* C in Fd-3m, Ge on C's site next to O on C's site, charge +1, spin 1/2, about Cs symmetry, nucleus: C with 4 C at 1.53 to 1.55 Å, 2.32 Å from the atom with the most spin, mean of 2 alike: DD-PBE0 on HSE06 geometries carbon-13 contact hyperfine coupling 40.4 MHz, dipolar ¹³C hyperfine coupling constant T (A∥ = a_iso + 2T) 5.13 MHz, integrated spin magnetization in the atom's Voronoi volume 0.042 electrons
* amorphous ternary oxide containing indium and gallium in a mole ratio of 2 to 1, O atom (bonded to 2 In and 1 Ga; 2.59 Å from the defect) at an O vacancy holding one H (charge +1; as H on metal; the missing O was bonded to 2 In and 1 Ga; nearest metals Ga at 1.9 Å, In at 2.1 Å, In at 2.4 Å, Ga at 3.0 Å and In at 3.1 Å): HSE06 on r²SCAN geometries (remark: such values missed their lab check; a learned potential made the glass) ¹⁷O quadrupole coupling constant (C_Q) 3.09 MHz
* amorphous In-Ga-Zn oxide (In:Ga:Zn = 2:1:3), Ga atom (bonded to 4 O; 3.43 Å from the defect) at interstitial H (charge -1; as H on metal; nearest metals Ga at 1.6 Å, Zn at 1.9 Å, Zn at 3.1 Å, In at 3.2 Å and In at 3.3 Å): LAK on r²SCAN geometries (remark: such values missed their lab check; a learned potential made the glass; usually not the lowest form at this charge; includes a lasting rearrangement of the glass) C_Q(⁷¹Ga) 8.0 MHz
* reaction Al(CH3)2Cl* → Al(CH3)Cl* + CH3* on Al-terminated γ-TiAl(110) precovered with 8.8 CH3 per nm², lateral cell area: 1.37 nm²: harmonic transition-state theory on r²SCAN+rVV10//rev-vdW-DF2 (remark: the same calculation in rev-vdW-DF2 missed its lab check on clean surfaces' barriers; the layer has a lower arrangement that the search missed; the barrier may be too high, as the path starts above the reactants' lowest state; the saddle has no imaginary mode on a rigid slab; the surface itself rearranges; counts from the reactant's rearranged layer; the top may be too high, as its layer is in a higher form than the reactant's; the search may have missed a lower arrangement of the layer; may include a further rebuilding of the surface; the layer is metastable; any barrier to entering the layer is left out; DFT didn't follow the whole path; the slab's lower magnetic state isn't used; may be too fast, as any rise to the separated fragments isn't counted) log10 of the probability of reaction per impinging gas molecule at 300 °C, provided the layer does not block it -6.2
* the product complex of the gas-phase reaction Hf(CH3)2Cp2 + SiCl(OSiH3)3 → Hf(CH3)2CpCl + Si(OSiH3)3(cyclo[CHCHCHCHCH]), singlet; second reactant: a molecular model of a chloride; surface modeled: silica: ωB97X-D3(BJ) entropy relative to the separated reactants at 298 K and 1 bar -180.2 J/(mol K), Hirshfeld charge of the first reactant fragment 0.21 e
* cubic InP in F-43m, Pt_In, M_tot = 2 μ_B at q = +1, M_tot = 3 μ_B at q = 0: HSE06 (remark: the spin is unsure; from an extrapolated curve; such barriers missed their lab check, and real ones can be far lower) classical activation energy for hole capture at charge 0, from the CC diagram 0.06 eV
* Si-F hydrolysis of Si(SiH3)3-F by H2O (halogen-etched Si cluster model, aqueous), in neat water with 2 additional explicit waters, associative route: B3LYP-D4/C-PCM (remark: this method missed its lab check) Gibbs free energy at 25 °C of the upper point relative to the lower point (points taken from the ωB97M-V barrier) 88.5 kJ/mol
* aminobenzene adsorbed on the pristine IrO2(110) surface, molecular adsorption, coverage 0.83 nm⁻²: rev-vdW-DF2 (remark: the thin slab distorts) closest bonding distance of adsorbate N to surface Ir 2.13 Å
* bond-breaking step N2O* → N2* + oxygen adatom on iridium (111) with a preadsorbed CO density of 7.8 nm⁻², lateral cell area: 1.03 nm²: rev-vdW-DF2 TS N···O distance (bond cleavage) 1.55 Å, magnitude of the TS imaginary frequency with the slab atoms held fixed 462 cm^-1, net Bader charge of the adsorbate at the transition state -0.76 e, ZPE correction to E_a,fwd -0.03 eV
* reaction Ru(acac)3* → Ru(CH3C(O)CC(CH3)O)(acac)2* + H* on Al-terminated RuAl(100) precovered with 22.3 Ru per nm², 1.61 nm² cell, acac: acetylacetonate: RPBE//rev-vdW-DF2 (remark: the search may have missed a lower arrangement of the layer; it binds differently on the clean surface) ΔE_TS relative to the clean surface (gas-phase reference for both) -4.08 eV
* HfZrO4 in Pc, Si_Hf–Va_O pair, polar orthorhombic phase, Hf and Zr in alternate (001) planes, charge +1, spin 1/2, on the O site with 2 Hf and 2 Zr at a mean 2.19 Å, about C1 symmetry, nucleus: Zr with 6 O at 2.06 to 2.27 Å, 3.4 Å from the atom with the most spin: PBEsol on HSE06 geometries (remark: hardly checked against measurements for such a metal; this charge is never the stable one; much of the isotropic part may be the PAW potential's error; the isotropic part is numerically unsure by about 3 MHz; the orbital term is left out, and may be large; the isotropic part lacks core polarization) a_iso(⁹¹Zr) -4.49 MHz
* hexagonal TaN in P-6m2, vacancy-assisted Fe migration, Ta-site substitutional–vacancy pair, vacancy also on the Ta site: r2SCAN Bader charge on Fe at the saddle point 0.74 e, transition-state iron magnetic moment 2.73 Bohr magnetons, V_rel (saddle point) -3.8 Å3, shortest Fe–N separation in the transition-state geometry 2.24 Å, shortest Fe–Ta separation in the transition-state geometry 2.82 Å
* tetragonal MgZnSe2 in P-4m2, Al_Mg, chemically ordered alloy: r²SCAN+rVV10 net atomic charge of Al from Bader analysis, defect charge state +1 2.25 e
* isolated Mn(ads) on biaxially strained Al(111) (ε = −3%, compressive): transition-state theory on r²SCAN+rVV10 (remark: not checked against measurements; only a scale, as the barrier is under 3 kT) per-path rate constant for hopping in the lowest-barrier direction at 25 °C 6.4e+11 s⁻¹, per-path rate constant for hopping in the lowest-barrier direction at 100 °C 8.2e+11 s⁻¹, per-path rate constant for hopping in the lowest-barrier direction at 250 °C 1.1e+12 s⁻¹, per-path rate constant for hopping in the lowest-barrier direction at 400 °C 1.3e+12 s⁻¹
* (La, Sc) co-doped Ruddlesden-Popper Sr4Ti3O10 (1 La on Sr sites and 1 Sc on Ti sites per 2 formula units), lowest-energy configuration found, zero stress, SG P1, ideal RP-cell axes a ≤ b: PBEsol on r²SCAN+rVV10 geometries (remark: not checked against measurements; the Ruddlesden-Popper cell can't hold tilts that may lower it) a-axis Born effective charge averaged over the Ti atoms 6.72 e, mean Ti BEC along b 6.73 e, mean Ti Born charge Z* parallel to the c axis 5.77 e, a-axis Born effective charge averaged over the Sc atoms 4.54 e, mean Sc BEC along b 5.01 e, mean Sc Born charge Z* parallel to the c axis 4.50 e
* Ta4N5 in I4/m, interstitial Rh: PBEsol on r²SCAN geometries (remark: not checked against measurements) solution energy of Rh relative to bulk Rh 2.95 eV
* amorphous ternary oxide containing gallium and zinc in a mole ratio of 1 to 2, Zn atom (bonded to 4 O at 1.91 to 2.10 Å), defect-free, melt-quenched sample 6: r2SCAN (remark: such values missed their lab check; a learned potential made the glass) ⁶⁷Zn C_Q 18.4 MHz, η_Q 0.82
* B4 ZnO, Ag_Zn–Li_i pair, charge state +1, Cs symmetry: PBEsol at r²SCAN's lattice ⟨d(Li–O)⟩ over 2 O neighbors of the defect Li 1.840 Å
* amorphous Si3N4 with 4.3 NH2 and 4.3 NH per nm², etch step (*N)3Si(OH) + H2O(g) → (*N)2Si(OH)2 + *NH (H2O breaking the Si-N back bond), at the Si that starts bonded to O at 1.65, N at 1.74, N at 1.75 and N at 1.77 Å, whose 1.77 Å bond breaks, 1.16 nm² cell: RPBE//r²SCAN+rVV10 (remark: not checked against measurements; its edge-sharing tetrahedra may be unusually reactive; one patch of a glass that a learned potential made; one site of one small amorphous model; the surface is metastable, as it has a lower form) reaction energy from separated reactants to product 1.14 eV
* GaSb (F-43m) with S on 6.25% of the Sb sites (1.1×10²¹ cm⁻³), periodic array of neutral dopants, at the undoped r2SCAN+rVV10 lattice, no spin-orbit coupling: HSE06 on r²SCAN geometries (remark: this method missed its lab check; the sampled k-points may miss some valleys) blue shift of the absorption edge of the undoped host at the same electron concentration in jellium 0.650 eV, m*_e,opt of the undoped host at matched carrier density with jellium compensation 0.201 m_e, unscreened plasma frequency of the undoped host with the same number of electrons in a jellium background 2.75 eV
* wurtzite GaN in P6_3mc, Ca_Ga–S_N pair, M_tot = 1 μ_B at q = +1, M_tot = 0 μ_B at q = 0: DD-r²SCAN + one-dimensional multiphonon theory with HSE06 coupling (remark: the carrier changes its orbital on the way; from an extrapolated curve; such values missed their lab check badly, and real capture can be far faster) hole capture cross-section σ_p at 300 K via direct multiphonon emission, defect charge q = 0 before capture 3.1e-14 cm²
* reaction Al(N(CH3)2)3* → Al(N(CH3)2)2* + N(CH3)2* on Al-terminated θ-CuAl2(001) precovered with 6.6 I per nm², lateral cell area: 1.83 nm²: harmonic transition-state theory on RPBE//rev-vdW-DF2 (remark: the surface itself rearranges; only an estimate, as no saddle converged; may be too fast, as any rise to the separated fragments isn't counted; further bonds break past the saddle; the reactant is unbound in this method, so this means little) log10 of the forward rate constant in s⁻¹ at 200 °C -31.4, log10 of the forward rate constant in s⁻¹ at 300 °C -23.5, log10 of the forward rate constant in s⁻¹ at 400 °C -18.0
* thermal ALD of Ni2Al3 on Al-terminated Ni2Al3(10-11) from NiCp2, then AlCl3, then H2, doses: 10 Pa for 2 s then 100 Pa for 10 s then 100 Pa for 10 s, with 5 s purges: a mean-field microkinetic model on rev-vdW-DF2 (worse than guessing on published processes) (remark: this model missed its lab check; the model has no sink for the precursor's carbon, so any that stays limits growth; no growth of Ni2Al3; that may be false, as this functional puts deposition too far uphill) net Al GPC at 100 °C 0.00 atoms/nm², net Ni GPC at 100 °C 0.00 atoms/nm², net Al GPC at 200 °C 0.00 atoms/nm², net Ni GPC at 200 °C 0.00 atoms/nm²
* amorphous ternary oxide containing indium and zinc in a mole ratio of 1 to 3, H atom (neighbours Zn at 1.76 Å (which has 4 O), Zn at 1.78 Å (4 O), In at 2.34 Å (5 O); nearest O at 2.77 and 2.77 Å) at an O vacancy holding one H (charge +1; as H on metal; the missing O was bonded to 1 In and 3 Zn; nearest metals Zn at 1.8 Å, Zn at 2.0 Å, In at 2.4 Å, Zn at 2.5 Å and Zn at 3.0 Å): HSE06 on r²SCAN geometries (remark: such values missed their lab check, which had only other elements; a learned potential made the glass) ²H quadrupole coupling constant C_Q -0.030 MHz, η_Q 0.80